Calculated properties

DFT-PBEsol predicts that the yttrium silver titanium sulfide YAgTiS₄ (Imma) has a ΔH_f of -1.35 eV atom⁻¹. SCAN predicts that the mercury zinc sulfide Hg₃Zn₄S₇ (I4̄m2) has a computed min. direct gap of 0.964 eV. r2SCAN+D3(BJ)-ATM predicts that the yttrium hafnium tantalum oxide YHfTaO₆ (P4₂nm) (remark: without LO-TO splitting) has a maximum zone-center phonon frequency (no LO-TO splitting) of 831 cm-1. HISS predicts that Mo₂Se₂Te₄W (P3m1) (+1% biaxial strain in the (0001) plane) has a computed min. direct gap of 0.715 eV. DFT (r2SCAN) gives WNi₃Ga₂ intermetallic (P4/mmm) a ρλ along the c-axis of 13.27 10⁻¹⁶ Ω m². DFT (LDA) gives La2RuP (Amm2) a DOS within ~0.2 eV of E_F of 0.817 states/eV per atom and a mean carrier speed at the Fermi energy of 2.908 10⁵ m/s. r2SCAN+rVV10 gives the strontium aluminum gallium sulfide Sr₂Al₃Ga₅S₁₄ (P1) a ΔH_f of -1.30 eV atom⁻¹. hybrid DFT (HSE06) gives FH₄N (P4̄3m) (+3% shear strain between [110] and [001]) a computed VBM–CBM gap of 8.57 eV. r2SCAN+D3(BJ)-ATM predicts that Ag₂I₄Te (I4/m) (remark: without LO-TO splitting) has a maximum zone-center phonon frequency (no LO-TO splitting) of 138 cm-1. DFT-PBEsol predicts that Nb₃Al₅ intermetallic (Fmm2) has a DOS within ~0.2 eV of E_F of 0.680 states/eV per atom, a polycrystalline shear modulus in the Voigt-Reuss-Hill approximation of 53.56 GPa, an isotropic Young's modulus in the Voigt–Reuss–Hill (VRH) scheme of 141.2 GPa, a Voigt-Reuss-Hill Poisson ratio ν_VRH of 0.318, an aggregate compressional wave velocity V_P of 6.200 km s⁻¹ and a v_t (polycrystal) of 3.205 km s⁻¹. hybrid DFT (HSE06) gives Ti₄Zn intermetallic (I4/mmm) (-2.4% biaxial strain in the (100) plane) a mean atomic volume of 16.1 Å3/atom. vdW-DF gives Mg2AsH (R-3m) a bulk modulus of 41 GPa.